rhombohedral Mg5Be3B12 (R-3m, No. 166) was studied in PBE, where its V/N equals 9 A^3/atom.